Relaxed structures from a DFT study of the recoil ejection of GaCl from the surface of a rearranged form of amorphous InGaZnO4 with OH, then modified (OH replaced by Cl: 5.2 per nm²)

They can include metastable forms, forms that only their symmetry keeps from distorting, and reference structures, such as a clean host or a free molecule. Many lattices were held, and may come from another functional. Learned potentials proposed many of the starting structures, and made any amorphous part.

A slab (6 Cl, 12 Ga, 8 H, 12 In, 49 O and 12 Zn atoms), relaxed in r2SCAN with the first 49 atoms held:
99
Lattice="10.829 0 0 0.3179 10.7511 0 0 0 26" pbc="T T F"
H 6.159 1.301 2.038
H 9.985 6.903 2
O 6.706 1.677 2.732
H 1.831 8.44 2.737
O 10.09 6.826 2.95
O 8.868 9.608 3.05
H 6.772 5.285 3.134
O 2.513 8.651 3.381
H 3.297 10.146 3.561
Zn 3.717 7.121 3.902
Zn 6.086 3.032 4.03
O 6.423 4.947 3.963
O 2.601 5.678 4.016
In 7.698 0.346 4.124
Zn 0.766 6.134 4.088
Ga 9.493 8.29 4.071
O 3.888 10.652 4.162
O 5.386 7.717 4.442
O 4.489 2.702 5.114
O 0.259 7.92 5.051
O 1.716 3.176 5.243
Zn 1.709 9.127 5.236
Ga 4.83 9.322 5.173
O 7.258 2.042 5.269
In 2.622 1.39 5.402
H 9.552 5.044 5.396
O 10.501 5.272 5.447
O 6.345 10.305 5.376
O 8.415 7.617 5.45
In 3.377 4.463 5.578
In 6.727 6.307 5.645
O 9.246 10.389 5.787
O 0.994 0.127 5.881
O 3.435 8.629 6.243
In 5.629 1.426 6.6
O 8.09 4.944 6.619
O 4.987 5.459 6.582
Ga 10.218 0.599 6.681
O 9.913 2.411 6.734
Zn 8.079 2.971 6.749
In 10.23 7.105 6.838
In 7.68 9.351 6.783
In 0.573 3.853 6.89
O 3.678 0.929 7.12
O 2.184 5.177 7.183
Zn 4.381 7.154 7.381
O 6.287 7.765 7.385
O 6.467 2.804 7.964
Zn 2.419 8.977 7.968
O 0.55 8.521 7.909
O 6.583 0.08 7.961
O 1.578 2.387 8.209
O 10.392 5.517 8.208
Zn 5.651 4.57 8.308
O 10.022 0.361 8.546
Ga 8.661 4.964 8.451
O 8.759 8.326 8.463
Ga 2.94 1.229 8.883
O 3.287 7.323 8.922
Ga 7.116 7.561 9.123
Ga 10.239 9.355 9.116
O 8.922 3.266 9.2
O 7.155 5.721 9.211
In 2.268 5.41 9.286
O 3.013 10.133 9.358
In 10.788 2.191 9.517
In 6.565 1.274 9.582
O 4.233 4.6 9.668
O 4.462 1.679 9.911
Zn 4.098 8.594 10.159
O 5.991 8.564 10.188
O 0.979 4.067 10.583
O 1.613 1.356 10.662
O 1.11 6.649 10.68
Ga 4.781 3.278 10.8
O 7.562 0.008 10.906
O 10.763 9.637 10.892
O 6.633 2.941 10.988
Ga 8.417 3.367 11.013
Zn 1.843 10.263 11.051
H 1.659 7.277 11.189
O 9.071 5.02 11.391
O 9.774 2.169 11.524
O 8.254 7.915 11.478
Ga 7.005 9.28 11.589
Ga 10.949 5.398 11.715
Zn 9.214 0.384 11.837
Cl 2.927 8.612 12.191
In 1.372 2.637 12.267
Zn 10.153 8.443 12.285
Ga 8.391 6.37 12.488
Cl 3.845 3.422 12.787
O 10.187 6.69 12.963
O 0.771 4.398 13.206
Cl 5.909 9.708 13.365
Cl 6.75 5.739 13.68
Cl 9.501 10.047 13.816
Cl 1.38 0.9 13.884
H 0.373 4.552 14.071
